Calculated properties

LiGeTe2 [P-1, triclinic], partner: Ag(111), face: (1 0 0) by a learned potential, on a structure that it relaxed and DFT didn't => work of adhesion to Ag(111) by a learned potential, on a structure that it relaxed and DFT didn't 0.76 J/m², wetting ratio with Ag(111) by a learned potential, on a structure that it relaxed and DFT didn't 0.31, energy of the interface with Ag(111) by a learned potential, on a structure that it relaxed and DFT didn't 0.72 J/m²